Q: What does r2SCAN give for a Ga atom (neighbours O at 1.88, 1.93, 1.96 and 2.00 Å; H at 1.72 and 1.91 Å; nearest metal Zn at 2.97 Å; 1.7 Å from the defect) at an O vacancy holding two H (charge 0; as two H on metals; the missing O was bonded to 2 Ga and 1 Zn; nearest metals Ga at 1.7 Å, Zn at 1.8 Å, Ga at 2.1 Å, Ga at 3.0 Å and Ga at 3.3 Å) in amorphous Ga-Zn-O with Ga:Zn = 2:1 (remark: such values missed their lab check; a learned potential made the glass)?
A: The ⁷¹Ga quadrupolar coupling constant C_Q is -7.3 MHz and the EFG tensor asymmetry is 0.46.

Task: estimate the HSE06 on r²SCAN geometries result for a Ga atom (bonded to 4 O at 1.85 to 1.88 Å) in amorphous In-Ga oxide (In:Ga = 1:2) (defect-free, quenched sample 5) (remark: such values missed their lab check; a learned potential made the glass).
Answer: ⁷¹Ga quadrupolar coupling constant C_Q -12.4 MHz

Q: What does LAK on r²SCAN geometries give for a Ga atom (bonded to 4 O; 2.46 Å from the defect) at interstitial H (charge -1; as a hydroxyl; nearest metals Zn at 2.2 Å, Ga at 2.5 Å, Zn at 2.5 Å, Zn at 2.7 Å and Ga at 3.0 Å) in amorphous Ga-Zn oxide (Ga:Zn = 1:1) (remark: such values missed their lab check; a learned potential made the glass; metals trap two of the electrons)?
A: The ⁷¹Ga quadrupolar coupling constant C_Q is 14.7 MHz.

Task: estimate the HSE06 on r²SCAN geometries result for a Ga atom (bonded to 4 O; 3.00 Å from the defect) at interstitial H (charge +1; as a hydroxyl; nearest metals Ga at 2.5 Å, In at 2.5 Å, Ga at 2.7 Å, In at 2.7 Å and Ga at 3.0 Å) in amorphous In-Ga-O with In:Ga = 3:1 (remark: such values missed their lab check; a learned potential made the glass; includes a lasting rearrangement of the glass).
Answer: ⁷¹Ga quadrupolar coupling constant C_Q 12.5 MHz

Task: estimate the r2SCAN result for a Ga atom (bonded to 5 O at 1.85 to 2.26 Å) in a-In–Ga–Zn–O with cation ratio In:Ga:Zn = 1:4:1 (non-defective cell, melt-quench realization 3) (remark: such values missed their lab check; a learned potential made the glass).
Answer: ⁷¹Ga quadrupolar coupling constant C_Q -17.8 MHz and EFG tensor asymmetry 0.41

Q: What does HSE06 on r²SCAN geometries give for a Ga atom (bonded to 4 O; 3.79 Å from the defect) at interstitial H (charge -1; as H on metal; nearest metals Ga at 1.6 Å, Ga at 2.7 Å, Ga at 3.2 Å, Ga at 3.2 Å and Zn at 3.4 Å) in amorphous Ga-Zn-O with Ga:Zn = 5:1 (remark: such values missed their lab check; a learned potential made the glass; usually not the lowest form at this charge; includes a lasting rearrangement of the glass)?
A: The ⁷¹Ga quadrupolar coupling constant C_Q is -24.0 MHz.

Q: What does r2SCAN give for a Ga atom (bonded to 4 O; 2.66 Å from the defect) at interstitial H (charge -1; as H on metal; nearest metals Ga at 1.6 Å, Zn at 2.3 Å, Zn at 2.4 Å, Ga at 2.7 Å and Zn at 3.1 Å) in a-In–Ga–Zn–O with cation ratio In:Ga:Zn = 1:3:2 (remark: such values missed their lab check; a learned potential made the glass; usually not the lowest form at this charge)?
A: The ⁷¹Ga quadrupolar coupling constant C_Q is 17.9 MHz and the EFG tensor asymmetry is 0.46.

Q: What does LAK on r²SCAN geometries give for a Ga atom (bonded to 4 O; 2.97 Å from the defect) at interstitial H (charge +1; as a hydroxyl; nearest metals In at 2.7 Å, In at 2.7 Å, In at 2.8 Å, Ga at 3.0 Å and Ga at 3.4 Å) in amorphous In-Ga-O with In:Ga = 1:1 (remark: such values missed their lab check; a learned potential made the glass)?
A: The ⁷¹Ga quadrupolar coupling constant C_Q is 17.4 MHz.

Q: What does HSE06 on r²SCAN geometries give for a Ga atom (neighbours O at 1.84, 1.85 and 1.88 Å; H at 1.52 Å; nearest metal In at 2.94 Å; 1.52 Å from the defect) at an O vacancy with one H 3.7 Å away (charge -1; as H on metal; the missing O was bonded to 2 Ga and 1 Zn; the metals nearest to the vacant site are Zn at 1.4 Å, In at 1.9 Å, Zn at 2.3 Å, Ga at 3.0 Å and Zn at 3.3 Å) in a-In–Ga–Zn–O with cation ratio In:Ga:Zn = 1:1:2 (remark: such values missed their lab check; a learned potential made the glass; metals trap two of the electrons, and in HSE06 such forms are almost never as stable as charge +1)?
A: The ⁷¹Ga quadrupolar coupling constant C_Q is -30.0 MHz and the EFG tensor asymmetry is 0.76.

Task: estimate the HSE06 on r²SCAN geometries result for a Ga atom (bonded to 4 O; 3.57 Å from the defect) at interstitial H (charge -1; as H on metal; nearest metals In at 1.8 Å, In at 2.0 Å, Ga at 2.4 Å, Ga at 3.3 Å and Ga at 3.6 Å) in amorphous In-Ga oxide (In:Ga = 2:1) (remark: such values missed their lab check; a learned potential made the glass; usually not the lowest form at this charge).
Answer: ⁷¹Ga quadrupolar coupling constant C_Q 24.6 MHz

Task: estimate the HSE06 on r²SCAN geometries result for a Ga atom (bonded to 5 O at 1.88 to 2.10 Å) in amorphous In-Ga-Zn oxide (In:Ga:Zn = 1:1:4) (defect-free, quenched sample 6) (remark: such values missed their lab check; a learned potential made the glass).
Answer: ⁷¹Ga quadrupolar coupling constant C_Q -7.6 MHz

Q: What does r2SCAN give for a Ga atom (bonded to 4 O at 1.83 to 1.86 Å) in a-In–Ga–Zn–O with cation ratio In:Ga:Zn = 1:2:1 (non-defective cell, melt-quench realization 8) (remark: such values missed their lab check; a learned potential made the glass)?
A: The ⁷¹Ga quadrupolar coupling constant C_Q is 9.8 MHz and the EFG tensor asymmetry is 0.47.

Q: What does LAK on r²SCAN geometries give for a Ga atom (bonded to 5 O; 3.15 Å from the defect) at interstitial H (charge -1; as a hydroxyl; nearest metals Zn at 2.4 Å, In at 2.5 Å, Zn at 2.6 Å, Zn at 3.0 Å and In at 3.0 Å) in a-In–Ga–Zn–O with cation ratio In:Ga:Zn = 2:1:2 (remark: such values missed their lab check; a learned potential made the glass; it may ionize in a larger cell; metals trap two of the electrons, and in HSE06 such forms are almost never as stable as charge +1; includes a lasting rearrangement of the glass)?
A: The ⁷¹Ga quadrupolar coupling constant C_Q is -10.1 MHz.

Q: What does HSE06 on r²SCAN geometries give for a Ga atom (with a share of the trapped electrons; neighbours O at 1.86, 1.91 and 1.96 Å; nearest metal In at 2.78 Å; 4.8 Å from the defect) at an O vacancy holding one H (charge -1; as H on metal; the missing O was bonded to 3 In; nearest metals In at 2.0 Å, In at 2.1 Å, In at 2.3 Å, In at 3.1 Å and In at 3.3 Å) in a-In–Ga–Zn–O with cation ratio In:Ga:Zn = 4:1:1 (remark: such values missed their lab check; a learned potential made the glass; metals trap two of the electrons, and in HSE06 such forms are almost never as stable as charge +1; includes a lasting rearrangement of the glass)?
A: The ⁷¹Ga quadrupolar coupling constant C_Q is 16.9 MHz and the EFG tensor asymmetry is 0.63.

Task: estimate the HSE06 on r²SCAN geometries result for a Ga atom (bonded to 4 O; 3.83 Å from the defect) at an O vacancy with one H 2.2 Å away (charge -1; as H on metal; the missing O was bonded to 3 Ga; the metals nearest to the vacant site are Ga at 1.5 Å, Ga at 1.6 Å, Ga at 2.2 Å, In at 3.2 Å and Ga at 3.4 Å) in amorphous In-Ga oxide (In:Ga = 1:5) (remark: such values missed their lab check; a learned potential made the glass; metals trap two of the electrons, and in HSE06 such forms are almost never as stable as charge +1).
Answer: ⁷¹Ga quadrupolar coupling constant C_Q 19.2 MHz

Q: What does r2SCAN give for a Ga atom (bonded to 4 O; 3.61 Å from the defect) at an O vacancy with one H 3.8 Å away (charge -1; as H on metal; the missing O was bonded to 2 Ga and 1 Zn; the metals nearest to the vacant site are Zn at 1.7 Å, Ga at 1.8 Å, Zn at 2.1 Å, Zn at 2.4 Å and Zn at 2.8 Å) in amorphous Ga-Zn-O with Ga:Zn = 1:2 (remark: such values missed their lab check; a learned potential made the glass; metals trap two of the electrons, and in HSE06 such forms are almost never as stable as charge +1)?
A: The ⁷¹Ga quadrupolar coupling constant C_Q is -11.4 MHz and the EFG tensor asymmetry is 0.81.

Task: estimate the r2SCAN result for a Ga atom (bonded to 4 O; 3.79 Å from the defect) at interstitial H (charge -1; as a hydroxyl; nearest metals Zn at 2.3 Å, Zn at 2.4 Å, Ga at 2.6 Å, Zn at 2.6 Å and In at 3.0 Å) in a-In–Ga–Zn–O with cation ratio In:Ga:Zn = 1:3:6 (remark: such values missed their lab check; a learned potential made the glass; metals trap two of the electrons, and in HSE06 such forms are almost never as stable as charge +1; includes a lasting rearrangement of the glass).
Answer: ⁷¹Ga quadrupolar coupling constant C_Q 19.4 MHz and EFG tensor asymmetry 0.15

Task: estimate the HSE06 on r²SCAN geometries result for a Ga atom (bonded to 4 O at 1.79 to 1.86 Å) in a-In–Ga–Zn–O with cation ratio In:Ga:Zn = 3:2:1 (non-defective cell, melt-quench realization 4) (remark: such values missed their lab check; a learned potential made the glass).
Answer: ⁷¹Ga quadrupolar coupling constant C_Q 11.6 MHz

Q: What does HSE06 on r²SCAN geometries give for a Ga atom (bonded to 5 O; 3.73 Å from the defect) at an O vacancy holding one H (charge +1; as H on metal; the missing O was bonded to 3 Ga; nearest metals Ga at 1.7 Å, Ga at 1.9 Å, Ga at 2.3 Å, Ga at 3.0 Å and Ga at 3.7 Å) in amorphous Ga₂O₃ (remark: such values missed their lab check; a learned potential made the glass)?
A: The ⁷¹Ga quadrupolar coupling constant C_Q is 18.5 MHz.

Q: What does HSE06 on r²SCAN geometries give for a Ga atom (neighbours O at 1.80, 1.82, 1.84 and 1.94 Å; nearest metal In at 3.01 Å; 2.23 Å from the defect) at an O vacancy (charge +2; the missing O was bonded to 3 In and 1 Ga; nearest metals Ga at 2.2 Å, In at 2.3 Å, In at 2.8 Å and Ga at 3.9 Å) in a-In–Ga–Zn–O with cation ratio In:Ga:Zn = 10:1:1 (remark: such values missed their lab check; a learned potential made the glass; includes a lasting rearrangement of the glass)?
A: The ⁷¹Ga quadrupolar coupling constant C_Q is 26.9 MHz and the EFG tensor asymmetry is 0.56.

Q: What does r2SCAN give for a Ga atom (with a share of the trapped electrons; neighbours O at 1.85, 1.85 and 1.94 Å; nearest metal In at 2.70 Å; 1.68 Å from the defect) at an O vacancy with one H 2.5 Å away (charge -1; as H on metal; the missing O was bonded to 2 In, 1 Ga and 1 Zn; the metals nearest to the vacant site are In at 1.6 Å, Ga at 1.7 Å, Zn at 2.3 Å, In at 2.6 Å and In at 3.5 Å) in a-In–Ga–Zn–O with cation ratio In:Ga:Zn = 2:3:1 (remark: such values missed their lab check; a learned potential made the glass; metals trap two of the electrons, and in HSE06 such forms are almost never as stable as charge +1)?
A: The ⁷¹Ga quadrupolar coupling constant C_Q is 12.8 MHz and the EFG tensor asymmetry is 0.11.

Task: estimate the LAK on r²SCAN geometries result for a Ga atom (bonded to 5 O; 3.64 Å from the defect) at interstitial H (charge -1; as H on metal; nearest metals Zn at 1.8 Å, Zn at 1.8 Å, Zn at 2.6 Å, Zn at 2.8 Å and Zn at 2.8 Å) in amorphous Ga-Zn oxide (Ga:Zn = 1:5) (remark: such values missed their lab check; a learned potential made the glass; usually not the lowest form at this charge).
Answer: ⁷¹Ga quadrupolar coupling constant C_Q 10.1 MHz

Q: What does LAK on r²SCAN geometries give for a Ga atom (bonded to 4 O; 3.87 Å from the defect) at an O vacancy with one H 4.3 Å away (charge +1; as H on metal; the missing O was bonded to 3 Ga and 1 Zn; the metals nearest to the vacant site are Ga at 2.1 Å, Zn at 2.2 Å, Ga at 2.4 Å, Ga at 2.5 Å and Ga at 3.1 Å) in low-density amorphous InGaZnO₄ (5.53 g/cm³) (remark: such values missed their lab check; a learned potential made the glass; the structure isn't a minimum in HSE06)?
A: The ⁷¹Ga quadrupolar coupling constant C_Q is 15.8 MHz.

Task: estimate the HSE06 on r²SCAN geometries result for a Ga atom (bonded to 4 O; 3.00 Å from the defect) at interstitial H (charge -1; as a hydroxyl; nearest metals Zn at 2.3 Å, Zn at 2.4 Å, Ga at 2.7 Å, Zn at 2.9 Å and Ga at 3.0 Å) in amorphous In-Ga-Zn oxide (In:Ga:Zn = 2:1:3) (remark: such values missed their lab check; a learned potential made the glass; it may ionize in a larger cell; metals trap two of the electrons, and in HSE06 such forms are almost never as stable as charge +1).
Answer: ⁷¹Ga quadrupolar coupling constant C_Q 13.8 MHz